Q: What does RPBE//rev-vdW-DF2 give for the step in which adsorbed CH3C(C)C(CH2)CH3 and adsorbed O react to give adsorbed CH3C(C)C(CH)CH3 and adsorbed OH on Ru(0001)?
A: The ΔE‡ from the separately adsorbed reactants is 1.46 eV.